Simulation summary

## CuCo₅ (P6̄2m, No. 189)
WC results
electronic DOS in a window of about ±0.4 eV centered on the Fermi energy: 0.866 states/eV per atom
spin polarization around the Fermi energy: -57.87 %
largest atomic spin magnetic moment: 1.601 μB

## MoSnW₂S₆Se₂, two-dimensional structure
DFT (LDA) results
electronic DOS in a window of about ±0.4 eV centered on the Fermi energy: 0.389 states/eV per atom

## TaSiC₂ (P3m1, No. 156), neutral carbon vacancy (next to 3 Si and 1 Ta), periodic cell with 36 atoms
DFT (r2SCAN) results
electronic DOS in a window of about ±0.4 eV centered on the Fermi energy: 0.377 states/eV per atom

## NiCoFe (P3m1, No. 156)
DFT (r2SCAN) results
electronic DOS in a window of about ±0.4 eV centered on the Fermi energy: 0.921 states/eV per atom
spin polarization around the Fermi energy: -70.94 %
largest atomic spin magnetic moment: 2.884 μB

## Co₇Fe₉ (Pm3̄m, No. 221), substitutional ruthenium on the iron site (next to 8 Fe), 11.1% Ru doping
DFT (r2SCAN) results
electronic DOS in a window of about ±0.4 eV centered on the Fermi energy: 0.337 states/eV per atom
spin polarization around the Fermi energy: -12.08 %
total magnetic moment per cell: 37.97 μB
largest atomic spin magnetic moment: 3.105 μB

## ordered Zr₀.₅Ti₀.₅N (R3̄m, No. 166)
DFT-PBE results
electronic DOS in a window of about ±0.4 eV centered on the Fermi energy: 0.398 states/eV per atom

## HfTi₂CN₂ (P3̄m1, No. 164), substitutional tungsten on the titanium site, 1-in-8 replacement
DFT (LDA) results
electronic DOS in a window of about ±0.4 eV centered on the Fermi energy: 0.315 states/eV per atom

## Ti₃CN₂ (P3̄m1, No. 164), neutral titanium vacancy (next to 6 N), periodic cell with 24 atoms
DFT-PBE results
electronic DOS in a window of about ±0.4 eV centered on the Fermi energy: 0.253 states/eV per atom